Formula	Symmetry	System	Theory	Result
SSb2SeTh2	P21/m	at 3 gigapascals	r2SCAN meta-GGA	electronic DOS in a window of about ±0.4 eV centered on the Fermi energy 0.505 states/eV per atom
Ge3Ti3V2	P63/mcm	+1.6% strain along the [0001] axis, no transverse cell relaxation	DFT (PBE)	electronic DOS in a window of about ±0.4 eV centered on the Fermi energy 0.783 states/eV per atom; total energy per atom referenced to zero strain 3.592 meV per atom; tension-positive uniaxial stress 4.795 GPa
C5Hf8	R-3m	biaxially strained by -2% in the (0001) plane	r2SCAN meta-GGA	electronic DOS in a window of about ±0.4 eV centered on the Fermi energy 0.381 states/eV per atom; total energy per atom referenced to zero strain 17.02 meV per atom; mean in-plane stress σ∥ (positive = tensile) -9.185 GPa
spinel LiO4Ti2	-	biaxially strained by -1.5% in the (001) plane	GFN1-xTB (tight binding)	electronic DOS in a window of about ±0.4 eV centered on the Fermi energy 0.493 states/eV per atom; total energy per atom referenced to zero strain 1.997 meV per atom; mean in-plane stress σ∥ (positive = tensile) -2.885 GPa